transition-state theory on r2SCAN+rVV10 predicts that MoO2Cl2 adsorbed on a full inhibitor layer of bis(dimethylamino)dimethylsilane (bound by SiMe2(NMe2)2 + H* → SiC4H12N* + C2H7N; 1.7 per nm²) on amorphous HfO2 surface bearing 6.7 OH groups per nm² (cell footprint 1.19 nm², gas pressure set to 10 Pa) (remark: not checked against measurements; one patch of a glass that a learned potential made; with estimated vibrations) has a log10 θ_mol,eq (fractional, non-reactive) at 400 °C of -1.6.
r2SCAN+rVV10 predicts that tricarbonyl(trimethylenemethane)ruthenium adsorbed on a full inhibitor layer of phenol (bound by phenol → C6H5O* + ½ H2; 2.5 per nm²) on clean Ru(0001) (simulation cell cross-section 1.57 nm²) (remark: not checked against measurements) has a ΔE_ads for the molecularly adsorbed state (negative = stable) of -0.63 eV.
transition-state theory on r2SCAN+rVV10 predicts that the reaction RuO4 → RuO3* + O* at a full inhibitor layer of methanesulfonic acid (bound by MeSO3H → CH3SO3* + ½ H2; 5.6 per nm²), less one molecule per cell, on TiN(100) (clean surface) (cell footprint 1.78 nm², gas pressure set to 10 Pa) (remark: not checked against measurements; a higher saddle may lie on the way; no saddle was found; the products lie above the transition state; with estimated vibrations) has a log10 of the forward rate per site in s⁻¹ at 250 °C, ignoring the reverse reaction of -3.0.
transition-state theory on optB88-vdW//r2SCAN+rVV10 predicts that Si(NCO)4 adsorbed on methylated amorphous SiO2 with 2.8 Si-CH3/nm² and 1.4 OH/nm² (model of SiOCH) (cell footprint 1.45 nm², gas pressure set to 10 Pa) (remark: not checked against measurements; one patch of a glass that a learned potential made; the slab may have a lower form) has a log10 θ_mol,eq (fractional, non-reactive) at 250 °C of -6.1.
optB88-vdW//r2SCAN+rVV10 predicts that the reaction Mo(MeCp)(CO)2(NO) → Mo(MeCp)(CO)(NO)* + CO* (Mo(MeCp)(CO)2(NO) = dicarbonyl(methylcyclopentadienyl)(nitrosyl)molybdenum) at a full inhibitor layer of butanethiol (bound by BuSH → C4H9S* + ½ H2; 6.1 per nm²) on clean W(110) (simulation cell cross-section 1.48 nm²) (remark: not checked against measurements; the inhibitors move aside, over an unknown barrier; the top may be a constrained point on the way into the layer) has a transition-state energy referenced to the reactants at infinite separation of 4.81 eV and a transition-state energy difference between the inhibited and uninhibited surfaces (inhibited − uninhibited, each at its best site) of 10.38 eV.